compound & symmetry & system & functional & remark & ionization potential [eV] \\
\hline
monoclinic CdSbO$_2$Cl (110) surface & P2$_1$/m, no. 11 & 9.9 Å film & PBEsol & - & 6.38 \\
monoclinic barium titanate (001) surface & P2$_1$/m, no. 11 & 6.3 Å film & r2SCAN+rVV10+SOC & - & 5.40 \\
tetragonal YSc$_2$N$_3$ (100) surface & P4/nmm, no. 129 & 6.5 Å film & HSE06 & - & 3.69 \\
monoclinic barium pyrovanadate (110) surface & C2/m, no. 12 & 12.3 Å film & HSE12s & - & 6.94 \\
Hf2PtS3Se3 & - & sheet & LDA & doubtful & 6.02 \\
InAlS2 & C2/m & (110) surface, 15.2 Å film & LDA & - & 4.90 \\
RbNaPb2As2 & P3m1 & (11-20) surface, 6.4 Å film & HSE06 & - & 3.69 \\
orthorhombic RbAu$_2$PSe$_4$ (001) surface & I222, no. 23 & 13.1 Å film & HSE06 & - & 5.85 \\
CdZn4S2Te3 & R3m & (11-20) surface, 8.3 Å film & HISS+SOC & - & 6.14 \\
Cs3CoH6 & Fm-3m & (110) surface, 12.4 Å film & MS-B86bl & - & 2.32 \\
orthorhombic BaAg$_2$HfSe$_4$ (001) surface & I222, no. 23 & 12.8 Å film & TASK & - & 5.14 \\
CaSiN2 & I-42d & (110) surface, 3.7 Å film & PBEsol & - & 4.31 \\
cubic cadmium polonide (110) surface & F$\bar{4}$3m, no. 216 & 7.1 Å film & r2SCAN & - & 5.08 \\
monoclinic CaSb$_2$O$_4$ & C2/m, no. 12 & 2D sheet, 1 layer & r2SCAN+rVV10 & - & 5.33 \\
KGaSe2 & C2/c & (001) surface, 21.4 Å film & HSE06 & - & 5.89 \\
ordered Zr$_{0.5}$Ti$_{0.5}$I$_2$ & - & Nb-on-Zr substitution in a sheet, 1 in 6 & HSE06 & doubtful & 4.37 \\
Ca2MgO3 & Immm & (001) surface, 9.8 Å film & LDA & - & 3.77 \\
In2Al3P3As2 & Cm & (010) surface, 4.0 Å film & SOGGA & - & 5.55 \\
Cd2ZnS3 & P63mc & (10-10) surface, 10.4 Å film & LDA & - & 6.06 \\
monoclinic ordered AlAs$_{0.4}$Sb$_{0.6}$ (010) surface & Cm, no. 8 & 4.2 Å film & r2SCAN & - & 5.54 \\
CdIn4P4Se & R3m & (11-20) surface, 8.4 Å film & HSE12 & - & 5.88 \\
NaLi2AgI4 & I-42m & (100) surface, 13.2 Å film & LDA & - & 5.85 \\
orthorhombic Ag$_2$NiGaF$_8$ (010) surface & Cmmm, no. 65 & 11.1 Å film & HSE06 & - & 7.90 \\
orthorhombic Sr$_2$OTe (110) surface & Cmcm, no. 63 & 8.1 Å film & HISS+SOC & - & 4.80 \\
monoclinic ScMoO$_4$F (110) surface & C2/m, no. 12 & 10.5 Å film & r2SCAN+D3(BJ) & - & 9.04 \\
Mo2SeTe3 & C2/m & sheet, 1 layer & HSE06 & doubtful & 5.15 \\
tetragonal Cs$_2$MgBr$_4$ (100) surface & I4/mmm, no. 139 & 8.0 Å film & r2SCAN+SOC & - & 5.53 \\
monoclinic Sr$_2$ZnO$_3$ (001) surface & C2/c, no. 15 & 17.7 Å film & r2SCAN+D3(BJ)-ATM & - & 4.61 \\
orthorhombic SrY$_2$Te$_4$ (110) surface & Cmcm, no. 63 & 8.3 Å film & PBEsol & - & 5.29 \\
orthorhombic Ag$_2$HgGeS$_2$Te$_2$ (110) surface & Fmm2, no. 42 & 6.0 Å film & LDA & - & 5.65 \\
orthorhombic LaFe$_2$AlO$_6$ (100) surface & Imm2, no. 44 & 8.4 Å film & HSE06 & - & 6.63 \\
tetragonal Cu$_2$CdSiS$_4$ (100) surface & I$\bar{4}$2m, no. 121 & 8.1 Å film & r2SCAN & - & 5.75 \\